Calculated properties

PBEsol gives the (110) surface of VRuSi (F-43m) (4.0 Å film) an average nearest-neighbour interatomic distance of 2.321 Å, a vertical distance between the film's topmost and bottommost nuclei of 2.155 Å and a shortest interatomic distance of 2.280 Å.
PBEsol gives the (110) zinc-blende GaN surface (8.1 Å thick film) a calculated Eg^dir of 1.664 eV. Experiment gives bulk GaN (zincblende, F-43m) a band gap of 3.3 eV (0 K).
PBE gives the neutral Ga_In defect (next to 4 Sb) in Ga₂In₃P₃Sb₂ (No. 8) (30 atoms per supercell) a mean radial shift ⟨Δr⟩ of the defect's first neighbours (negative if inward) of -0.131 Å and a greatest distance moved by any host atom of 0.180 Å.
vdW-DF-cx gives the Ag_Cu defect in BrClCu₂ (No. 101) (1 out of 16) (remark: doubtful: it includes the strain energy of another functional's geometry) an energy of substitution of 0.01 eV.
SevenNet-l3i5 (machine-learned potential) gives GeSi2C2Sn (Imm2) a cell volume per atom of 15.1 Å^3/atom.
PBEsol predicts that the N_O defect (6-fold site) in HfO₆RuSr₂ (No. 87) (N doping level: 16.7%) has a spin polarisation of the electronic states near the Fermi level of 8.53 %, a M_tot per cell of 2.03 Bohr magnetons and a maximum site-projected spin moment of 0.801 Bohr magnetons.
PBE gives the (001) FeSi-type CoSi surface (6.6 Å thick film) a specific surface energy of 1.89 J m⁻².
PBEsol predicts that vacancy-ordered double perovskite Cl₆Cs₂Pb (No. 225) (remark: doubtful: it includes the strain energy of another functional's geometry) has a heat of formation of -1.42 eV per atom.